First-principles data

SrCeNiO4 (I4mm) by SevenNet-l3i5 (machine-learned potential) (remark: without LO-TO splitting) -> highest zone-center phonon frequency 634 cm-1
L10 FePd (P4/mmm) by EAM (force field) (remark: without LO-TO splitting) -> highest zone-center phonon frequency 243 cm-1
dolomite-type B2O6SnSr by DFT (PBE) (remark: without LO-TO splitting) -> highest zone-center phonon frequency 1193 cm-1
Ga2La3Pd3Tl (P-6) by PET-OMAD-S (machine-learned potential) (remark: without LO-TO splitting) -> highest zone-center phonon frequency 175 cm-1
Al2SSe (P-6m2) by PBE+D4 (remark: without LO-TO splitting) -> highest zone-center phonon frequency 483 cm-1
NiSbSc (F-43m), on the lattice of ScPtSb by DFT (PBEsol) (remark: without LO-TO splitting) -> highest zone-center phonon frequency 190 cm-1
PtSbY (F-43m), +2% biaxial strain in the (001) plane by DFT (PBE) (remark: without LO-TO splitting) -> highest zone-center phonon frequency 179 cm-1
Fe3GaN (Pm-3m) by DFT (PBEsol) (remark: without LO-TO splitting) -> highest zone-center phonon frequency 600 cm-1